Computed values

Crystal, Case, Functional, Remark, E_seg vs. substitutional solute in bulk Al3Sc (E_seg < 0: segregation favored) [eV]
Al-site Ta at the Σ11 (113) symmetric grain boundary ([1-10] tilt axis) of L12-type Al3Sc, "solute on the Al site 3.8 Å away from the interface plane, boundary area of 1.11 nm² per solute atom", r²SCAN, not checked against measurements, -0.13